First-principles data

HSE06 (relaxed in HSE06) gives interstitial H in amorphous In-Ga-Zn oxide (In:Ga:Zn = 10:1:1) (mean over sites) (remark: a learned potential made the glass; not checked against measurements; leaves out levels buried in the valence band, so may be too shallow; some of its traps are shallow in r2SCAN, and may ionise in a larger cell) a filled Kohn-Sham defect level relative to the conduction band minimum (charge -1, as a hydroxyl beside two trapped electrons) of -0.71 eV.
HSE gives H_O (one H on an O site) in amorphous In-Ga-Zn oxide with In:Ga:Zn = 1:1:4 (average over 3 sites with 4 Zn around the site) (remark: a learned potential made the glass; not checked against measurements; leaves out levels buried in the valence band; some of its traps are shallow in r2SCAN, and may ionise in a larger cell) a filled Kohn-Sham defect level relative to the conduction band minimum, charge -1 of -0.73 eV.
HISS gives H_O (one H on an O site) in amorphous In-Ga-Zn oxide with In:Ga:Zn = 3:2:1 (average over sites) (remark: a learned potential made the glass; not checked against measurements; leaves out levels buried in the valence band, so may be too shallow; some of its traps are shallow in r2SCAN, and may ionise in a larger cell) a filled Kohn-Sham defect level relative to the conduction band minimum, charge -1 of -1.26 eV.
HSE06 (relaxed in HSE06) gives a-In-Ga-Zn-O (In:Ga:Zn = 2:3:1) containing an H_i defect (average over sites) (remark: a learned potential made the glass; not checked against measurements; leaves out levels buried in the valence band, so may be too shallow; some of its traps are shallow in r2SCAN, and may ionise in a larger cell) a filled Kohn-Sham defect level relative to the conduction band minimum (charge -1, as a hydroxyl beside two trapped electrons) of -1.14 eV.